compound, space group, case, functional, remark, result
ReSTe, P-6m2, -, LAK, -, D(E) averaged from about 0.2 eV below to about 0.2 eV above EF 0.484 states/eV per atom; spin polarization ratio near the Fermi energy 40.17 %; highest spin magnetic moment among all atomic sites 1.170 μB
MgCrPBr, Pmm2, shear strain of +1.5% between the [010] and [001] directions, DFT-LDA, -, D(E) averaged from about 0.2 eV below to about 0.2 eV above EF 0.372 states/eV per atom; Fermi-surface average of vF 3.061 10⁵ m/s; spin polarization ratio near the Fermi energy 99.73 %; highest spin magnetic moment among all atomic sites 3.592 μB; strain energy 0.228 meV per atom; shear stress τ 0.206 GPa
Cu5NiSn2, Pm, +0.8% uniaxial strain along [001], DFT (PBE), -, D(E) averaged from about 0.2 eV below to about 0.2 eV above EF 0.349 states/eV per atom
TiTaO4, P-4m2, at 16 GPa, DFT (PBEsol), -, D(E) averaged from about 0.2 eV below to about 0.2 eV above EF 0.720 states/eV per atom; spin polarization ratio near the Fermi energy 79.28 %; highest spin magnetic moment among all atomic sites 0.645 μB
BiTaSe4 (bismuth tantalum selenide), Cmmm, -, DFT (PBE), -, D(E) averaged from about 0.2 eV below to about 0.2 eV above EF 0.220 states/eV per atom
Ti2SiGe, Pmma, "biaxial ε∥ = +2%, (010) plane", SCAN, -, D(E) averaged from about 0.2 eV below to about 0.2 eV above EF 0.440 states/eV per atom; mean in-plane stress σ∥ (positive = tensile) 3.010 GPa
cubic LaH3, -, -1% [110] uniaxial strain, revPBE, doubtful, D(E) averaged from about 0.2 eV below to about 0.2 eV above EF 0.020 states/eV per atom
hexagonal close-packed Ru, -, "biaxial ε∥ = +1.5%, (0001) plane", optB86b-vdW, -, D(E) averaged from about 0.2 eV below to about 0.2 eV above EF 0.805 states/eV per atom; Fermi-surface average of vF 6.702 10⁵ m/s; strain energy 12.02 meV per atom; mean in-plane stress σ∥ (positive = tensile) 9.295 GPa